* PbSr$_{2}$O$_{3}$ [C2]: r2SCAN net magnetization 0.00 μB per atom
* NaAl(SO4)2 [R-3]: r2SCAN net magnetization 0.00 μB per atom
* RbLiCrO4 [P31c]: r2SCAN net magnetization 0.00 μB per atom
* CsCl-type PdCa: PBE net magnetization 0.00 μB per atom
* mercury dichloride [R-3m]: r2SCAN+rVV10 net magnetization 0.00 μB per atom
* YPaPt4 [Amm2]: r2SCAN net magnetization 0.00 μB per atom
* RuLuB$_{2}$ [Pnma]: r2SCAN net magnetization 0.00 μB per atom
* MgCa$_{3}$Li$_{8}$F$_{16}$ [I4/mmm]: r2SCAN net magnetization 0.00 μB per atom
* Hf$_{3}$CeN$_{4}$ [R-3m]: r2SCAN net magnetization 0.00 μB per atom
* Nb$_{4}$TaTe$_{4}$ [P-1]: r2SCAN net magnetization 0.00 μB per atom
* Ba$_{2}$Na$_{2}$TeF$_{4}$ [Cmmm]: r2SCAN net magnetization 0.00 μB per atom
* TlCdBO3 [P213]: HSE06 net magnetization 0.00 μB per atom